DFT results

gas-phase dissociative ionization e⁻ + AlMe2(OMe) → AlMe(OMe) + CH3⁺ + 2 e⁻ | r²SCAN-D4//ωB97X-D3(BJ) (remark: not checked against measurements) | thermodynamic threshold (T = 0 K): 13.39 eV
tetragonal (P42/nmc) ZrO2 co-doped with 6.25 at.% Sc and 6.25 at.% Ta (cation basis), stress-free, one quasi-random Zr28Sc2Ta2O64 cell | r²SCAN+rVV10 (remark: not checked against measurements) | calculated band gap Eg (counting any defect levels): 4.4 eV
conversion of surface-bound CH to surface C and surface H on iridium (111) already carrying 7.8 CH per square nanometre, 1.03 nm² cell | RPBE//rev-vdW-DF2 | activation barrier relative to the adsorbed reactant: 1.37 eV | reverse barrier height, Eb,rev, from products at infinite separation on the surface: 0.40 eV | change in apparent activation energy relative to the clean surface, both measured from the gas phase: 0.90 eV
wurtzite GaN [P63mc], P on N's site, in its lowest form at each charge | r2SCAN (remark: not checked against measurements) | lowest eigenvalue of the elastic dipole tensor in charge state 0 (positive for lattice expansion): 17.4 eV | intermediate eigenvalue of the elastic dipole tensor in charge state 0 (positive for lattice expansion): 17.4 eV | largest principal value of the elastic dipole tensor in charge state 0 (positive for lattice expansion): 18.4 eV
heavily doped InGaZnO4 (R3m) in which 1.4×10²¹ tantalum atoms per cm³ replace 11.1% of the gallium atoms, crystal with Ga and Zn in separate layers, periodic array of neutral dopants, at the undoped r2SCAN lattice, no spin-orbit coupling | HSE06 on r²SCAN geometries (remark: not checked against measurements) | Fermi level relative to the conduction band minimum of the undoped host at the same electron concentration with a jellium background: 2.001 eV
amorphous InGaZnO4 quenched at 270 K/ps, O atom (bonded to 3 In and 1 Ga; 3.01 Å from the defect) at an O vacancy holding one H (charge -1; as H on metal; the missing O was bonded to 2 In and 1 Ga; nearest metals Zn at 1.5 Å, In at 1.9 Å, Zn at 2.1 Å, Zn at 2.6 Å and Ga at 3.0 Å) | r2SCAN (remark: such values missed their lab check; a learned potential made the glass; metals trap two of the electrons, and in HSE06 such forms are almost never as stable as charge +1; includes a lasting rearrangement of the glass) | ¹⁷O QCC (C_Q): 2.07 MHz | asymmetry parameter η of the electric field gradient tensor: 0.78
amorphous oxide with a metal composition of In:Ga:Zn = 1:3:2, In atom (bonded to 6 O; 3.92 Å from the defect) at interstitial H (charge +1; as a hydroxyl; nearest metals Ga at 2.5 Å, Zn at 2.7 Å, In at 2.8 Å, Ga at 3.4 Å and Ga at 3.4 Å) | HSE06 on r²SCAN geometries (remark: such values missed their lab check, which had only other elements; a learned potential made the glass) | ¹¹⁵In C_Q: 351 MHz
CsCl-type MgTl, r2SCAN structure | LAK | resistivity–mean free path product, constant-λ approximation: 8.93 ×10⁻¹⁶ Ω m²
aqueous [Cr(NH3)3(OH)(H2O)2]²⁺, octahedral, quartet | ωB97M-V/SMD//B3LYP-D4 with 12 explicit outer waters | net IAO charge on the outer-sphere waters: 0.24 e
sapphire (Al2O3), Al-site Cu, neutral, 2 unpaired electrons, 1e20 defects/cm³ | HSE06 (partly with r²SCAN force constants) + T-matrix and Boltzmann transport (remark: the same calculation in r2SCAN missed its lab check; leaves out scattering by the defect's spin or reorientation) | average defect scattering rate of 2 THz phonons from the force-constant difference alone: 0.045 ns⁻¹ | average defect scattering rate of 3 THz phonons from the force-constant difference alone: 0.25 ns⁻¹ | average defect scattering rate of 4 THz phonons from the force-constant difference alone: 0.82 ns⁻¹ | average defect scattering rate of 6 THz phonons from the force-constant difference alone: 5.0 ns⁻¹ | average defect scattering rate of 8 THz phonons from the force-constant difference alone: 14 ns⁻¹ | average defect scattering rate of 12 THz phonons from the force-constant difference alone: 30 ns⁻¹
hydroxylated monoclinic HfO2(-111), with 2.3 terminal OH and 2.3 bridging OH per nm², band of the bend of OH bonded to two Hf (the higher in wavenumber of 2 such; 2 modes per cell) at the reacting site before the step O-H* + WF6 → O-WF5* + HF, 1.3 nm² cell | r²SCAN+rVV10 (remark: not checked against measurements) | IR band intensity per simulation cell (electric field along the surface normal): 2.0 km/mol
siloxane-bridged α-quartz SiO2(0001) with 0.7 HCl/nm² adsorbed on the bare surface, 1.44 nm² cell | r²SCAN+rVV10 (remark: a rebuilt layer, which a real surface needn't reach) | back-bond scission count per cell: 1
AlH2(CH3)* on Al/Co-terminated CoAl(110) | RPBE//rev-vdW-DF2 (remark: the same calculation in rev-vdW-DF2 missed its lab check on binding energies) | free energy of adsorption with harmonic vibrational contributions at 200 °C and 10 Pa: -1.90 eV | free energy of adsorption with harmonic vibrational contributions at 300 °C and 10 Pa: -1.66 eV | free energy of adsorption with harmonic vibrational contributions at 400 °C and 10 Pa: -1.42 eV
loss of F⁻ from MoH2F2 on gas-phase electron attachment to leave neutral MoH2F | PBE0-D3(BJ)//ωB97X-D3(BJ) (remark: not checked against measurements; a ground state's spin is unsure) | thermodynamic threshold (T = 0 K): 2.03 eV
amorphous indium gallium oxide with an atomic In:Ga ratio of 1:1, O atom (bonded to 1 In and 2 Ga at 1.81 to 2.15 Å), defect-free, quenched sample 4 | r²SCAN with semicore states (remark: such values missed their lab check; a learned potential made the glass) | ¹⁷O QCC (C_Q): 3.93 MHz
the gas-phase dissociative electron attachment e⁻ + MgCpH → MgH + Cp⁻ | PBE0-D3(BJ)//ωB97X-D3(BJ) (remark: not checked against measurements) | thermodynamic threshold (T = 0 K): 1.80 eV
MgZn2-type Li2Ca, r2SCAN structure | LAK + Boltzmann transport with a constant relaxation time (remark: the same calculation in r2SCAN missed its lab check on Hall coefficients for a constant mean free path; a component's sign depends on the scattering that is assumed) | ordinary Hall effect (OHE) coefficient in a weak a-axis magnetic field at 295 K (negative for electrons): -2.75 ×10⁻¹⁰ m³/C | low-field ordinary RH (295 K, H ∥ c): -2.81 ×10⁻¹⁰ m³/C | direction-averaged ordinary low-field Hall coefficient RH at 295 K (negative for electrons): -2.77 ×10⁻¹⁰ m³/C
tetragonal (P42/nmc) HfO2 with Y on 3.12% of the cation sites, Sc on 3.12% of the cation sites and compensating vacancies on 1.56% of the O sites, stress-free, one quasi-random Hf30YScO63 cell | PBEsol (remark: not checked against measurements; the tetragonal cell is distorted, and is tetragonal only on average) | shortest cell edge in the pseudocubic setting: 5.056 Å | intermediate edge length of the pseudocubic cell: 5.085 Å | pseudocubic long-axis length: 5.161 Å
amorphous gallium zinc oxide with an atomic Ga:Zn ratio of 2:1, O atom (bonded to 2 Ga and 1 Zn at 1.84 to 2.02 Å), defect-free, quenched sample 1 | r2SCAN (remark: such values missed their lab check; a learned potential made the glass) | ¹⁷O QCC (C_Q): 5.05 MHz | asymmetry parameter η of the electric field gradient tensor: 0.12
w-Al0.926Y0.037B0.037N with a 180° domain wall on (10-10), the zigzag inversion boundary IDB*, one random arrangement of 216 sites | r²SCAN+rVV10 | lav(Al), domain interior: 1.893 Å | lav(Y), domain interior: 2.172 Å | lav(B), domain interior: 1.678 Å | mean bond length of Al at the wall: 1.887 Å | mean bond length of Y at the wall: 2.286 Å | mean bond length of B at the wall: 1.669 Å
fluorine-on-oxygen substitutional defect in amorphous indium-gallium-zinc oxide (In:Ga:Zn molar ratio of 2:3:1), at an O site originally bonded to In at 2.05 Å, In at 2.08 Å, In at 2.11 Å | DD-PBE0 (remark: a learned potential made the glass; not checked against measurements; one site in one model) | ΔE for filling V_O with ½F2 (q = 0 → +1, EF = E_CBM, negative if favorable): -3.93 eV | ΔE for filling V_O with ½F2 (q = +2 → +1, EF = E_CBM, negative if favorable): -4.84 eV
Bi-doped Si (Fd-3m, 3.12 at.% substitutional Bi, 1.5×10²¹ cm⁻³), periodic array of neutral dopants, at the undoped r2SCAN lattice, no spin-orbit coupling | LAK on r²SCAN geometries (remark: not checked against measurements) | electron Fermi energy referenced to the conduction band edge: 0.385 eV
Rh(CH3CH(CH2)CH3)(CO)2(ad) + H(ad) → Rh(CO)2(ad) + CH3CH(CH3)CH3(ad) (RhAl(110) slab, Al/Rh termination) | harmonic transition-state theory on optB88-vdW//rev-vdW-DF2 (remark: the same calculation in rev-vdW-DF2 missed its lab check on barriers) | log10 of the forward rate coefficient in s⁻¹ per surface site at 200 °C, for unit coverages of the reactants: 5.7 | log10 of the forward rate coefficient in s⁻¹ per surface site at 300 °C, for unit coverages of the reactants: 7.0 | log10 of the forward rate coefficient in s⁻¹ per surface site at 400 °C, for unit coverages of the reactants: 7.9 | common logarithm of the rate constant of the back reaction in s⁻¹ per site, at 300 °C and unit coverages: 0.4
reaction CHF2CF2(g) + e⁻ → C2HF3⁺(g) + F⁻(g) + e⁻, parent molecule: 1,1,2,2-tetrafluoroethyl radical | B2GP-PLYP-D3(BJ)//ωB97X-D3(BJ) (remark: not checked against measurements) | thermodynamic threshold (T = 0 K): 9.08 eV
interstitial H near the interface of Al2O3 on GaN(0001), 3.7 Å into the amorphous Al2O3 from interface 1, the Ga face, (0001), of GaN against Al2O3, bonded to 1 O at charge +1, bonded to 2 Al at charge -1, Fermi level at the VBM of GaN, against H2 molecules | HISS (remark: one site in one model; its depth differs with its charge; not checked against measurements) | E_f (q = +1): -2.62 eV
otherwise H-terminated Si(001)-2×1, band of the scissor of GeH2 bonded to two Si (one mode per cell) at the reacting site before the step Cl* + H* → HCl(g) (with one atom from each of two neighbouring top atoms that aren't dimerised (SiH-Cl and GeH-H); each site atom also has an outer H), 2.4 nm² cell | rev-vdW-DF2 | vibrational frequency in the harmonic approximation: 810 cm^-1
SiH3(NMe2) adsorbed on fluorinated wurtzite ZnO(10-10), with 11.9 F per nm², coverage 0.75 per nm², intact | r²SCAN+rVV10 (remark: the surface is metastable, as it has a lower form; at best metastable, as a reacted form is lower in r2SCAN+rVV10; a bond of the surface opens) | energy cost of deforming the surface to its adsorbed geometry: 0.70 eV | E(adsorbate in adsorbed geometry) − E(relaxed free adsorbate): 0.18 eV | E_int between the deformed adsorbate and surface: -2.22 eV | adsorption energy contribution from nonlocal vdW correlation: -0.26 eV
monoclinic HfO2(010) between Mo(110) electrodes, O atom (bonded to 4 Hf at 2.12 to 2.40 Å; 4.1 Å into the monoclinic HfO2(010) from the electrode's outer plane) in a stack | LAK ΔSCF on r²SCAN geometries (remark: atoms' shifts narrowly missed their lab check; one small model of the interface; the oxide's binding energies are probably too high) | XPS binding energy of O 1s with respect to the Fermi level, calibrated to a single experimental line: 531.00 eV
the reaction RhCp(CO)2* → Rh(CO)2* + (Cp)* on Rh(111) precovered with 1.3 (Cp) per nm², 1.57 nm² cell | RPBE//rev-vdW-DF2 (remark: DFT didn't follow the whole path) | transition-state energy referenced to the vapor-phase reactant: -0.49 eV
amorphous oxide with a metal composition of In:Ga:Zn = 3:2:1, In atom (bonded to 6 O at 2.11 to 2.57 Å), defect-free, quenched sample 2 | r²SCAN with semicore states (remark: such values missed their lab check, which had only other elements; a learned potential made the glass) | ¹¹⁵In C_Q: 298 MHz
Lu-doped layered hexagonal AlN (33.3% of cation sites, layers held flat), clamped to the wurtzite phase's (0001) plane at +1% biaxial strain, one quasi-random Al32Lu16N48 cell | r²SCAN+rVV10 | ECN of Al: 3.5 | average bond length of Al: 1.879 Å | ECN of Lu: 4.4 | average bond length of Lu: 2.146 Å | ECN of N: 3.4 | average bond length of N: 1.933 Å
process H2O + SiH2(OH)(SbH2) → SiH2(OH)2 + SbH3 in the aqueous phase, undissociated molecules at 1 mol/L in pure water, no explicit solvent | PBE0-D3(BJ)/SMD//B3LYP-D4 (remark: checked against only a few measurements) | ΔG at 25 °C: -68.7 kJ mol⁻¹